Formula, Case, Theory, Result
aqueous [WOF5]²⁻ ion, spin-1/2 octahedral complex, B3LYP-D4/C-PCM with 12 explicit outer waters, mean bond length from W to F 2.001 Å; mean bond length from W to oxo 1.729 Å; number of hydrogen bonds donated to the outer waters 0.00; number of hydrogen bonds accepted from the outer waters 7
aqueous [WF5(H2O)]⁻, "octahedral, triplet", B3LYP-D4/C-PCM with 12 explicit outer waters, mean bond length from W to F 1.980 Å; mean bond length from W to water 2.114 Å; number of hydrogen bonds donated to the outer waters 2; number of hydrogen bonds accepted from the outer waters 6